With HSE06 hybrid DFT, we obtain for the (001) surface of CaMgGe (Pnma) (16.6 Å film) a calculated smallest direct gap of 0.392 eV.